## Ti$_{2}$Co$_{3}$Al$_{3}$ (P4mm), Pb dopant on an Al site (Pb$_{\mathrm{Al}}$) (12-fold site), 1/12 substitution
r2SCAN+SOC results
substitution energy: 1.9 eV

## Li$_{5}$AgV$_{2}$S$_{6}$Se$_{2}$ (Cm)
HSEsol results
remark: doubtful: it includes the strain energy of another functional's geometry
energy of mixing from Ag3VS3Se and Li3VS3Se in the R3m structure: -6.512 meV/atom

## TiSnSSe3 (P3m1), neutral Sn vacancy (next to 6 Se), 36-atom cell, from the pure elements
r2SCAN+D3(BJ) results
formation energy: 4.6 eV

## NbAu$_{4}$Ag(110) surface (P4/mmm), 6.1 Å thick film
r2SCAN results
mean distance to the nearest neighbour: 2.821 Å
distance between the film's outermost nuclei: 4.188 Å
shortest distance between two atoms: 2.736 Å

## Cr$_{2}$ZnC (P6$_{3}$/mmc), neutral C vacancy (V$_{\mathrm{C}}$), supercell size: 32 atoms
r2SCAN results
remark: doubtful
density of states within about 0.4 eV of the Fermi level: 0.565 states/eV per atom
spin polarisation near the Fermi level: -9.10 %
net spin moment of the cell: 4.387 μB
largest spin moment on one atom: 2.434 μB

## MgPb$_{7}$Se$_{8}$ (P$\bar{1}$), neutral interstitial Cu (Cu$_{\mathrm{i}}$), relative to the pure elements, supercell of 32 atoms
PBEsol results
formation energy: 1.2 eV

## LaZnAl (C2/m)
WC results
density of states within about 0.4 eV of the Fermi level: 0.603 states/eV per atom

## Ir$_{2}$Pd$_{2}$CoNi$_{3}$Si$_{4}$ (Fmm2)
SevenNet-l3i5 (machine-learned potential) results
formation energy: -0.6 eV/atom

## Mg$_{4}$Y$_{5}$Zn (P4/mmm)
PBEsol results
density of states within about 0.4 eV of the Fermi level: 1.018 states/eV per atom
shear modulus (Hill average): 24.05 GPa
Young's modulus (Hill average): 61.60 GPa
elastic constant C11: 65.11 GPa
elastic constant C12: 39.09 GPa
elastic constant C13: 40.55 GPa

## SnGeSe$_{2}$ (Cm), neutral Ge vacancy (V$_{\mathrm{Ge}}$) (site 1 of 4), relative to the pure elements, supercell of 48 atoms
r2SCAN results
formation energy: 0.0 eV

## TiCoAl4 (Amm2), (010) surface, 3.9 Å film
HSE06 results
density of states within about 0.2 eV of the Fermi level: 0.485 states/eV per atom

## Ca2NiCuSn4 (Amm2), (110) surface, 7.8 Å film
r2SCAN results
mean distance to the nearest neighbour: 2.669 Å
distance between the film's outermost nuclei: 6.272 Å
shortest distance between two atoms: 2.429 Å

## CuIn$_{3}$As$_{2}$Te$_{2}$ (P$\bar{4}$m2), Hg dopant on a Cu site (Hg$_{\mathrm{Cu}}$), 1/4 substitution
r2SCAN results
calculated gap between filled and empty levels: 0.000 eV

## In$_{2}$Ga$_{2}$S$_{3}$Te (P3m1), Br dopant on a S site (Br$_{\mathrm{S}}$) (site 1 of 3), 1/12 substitution
HSE06+D3(BJ) results
remark: doubtful: it includes the strain energy of another functional's geometry
substitution energy: 1.1 eV

## Zr6MoAg (C2/m)
PET-OMat-S (machine-learned potential) results
remark: without LO-TO splitting
highest zone-center phonon: 180 cm-1

## BaI4 (P-1), (010) surface, 15.7 Å film
HSE06 results
calculated band gap: 2.3 eV